Calculations on the band of the bend of SiH bonded to three Si (2 modes per cell) at the reacting site after the step SiH2* → SiH* + H* (bridging neighbouring atoms of two dimers in one row (Si and Ge)) on otherwise clean Si(001)-(2×1) surface (2.4 nm² supercell) with r2SCAN+rVV10 (remark: not checked against measurements; this method's intensities are noisy on Si and Ge, and weak ones by twofold or more; the product may have lower forms) yield an infrared band strength per cell for out-of-plane polarisation of 0.1 km/mol.
Calculations on the band of the bend of OH bonded to Si (mixed with the Si-O stretch of OH bonded to Si; motion of the slab's own bonds; the higher in wavenumber of 2 such; one mode per cell) at the reacting site before the step O-H* + SiMe3Cl → O-SiMe2Cl* + CH4 on amorphous SiO₂ slab bearing 4.1 OH per square nanometer of surface (1.5 nm² supercell) with DFT (PBEsol) (remark: not checked against measurements; one small patch, and a learned potential made the glass; less sure, as it couples to atoms that were held; rough, from few k-points) yield an integrated IR absorption intensity per cell, summed over both in-plane polarisations of 280 km/mol.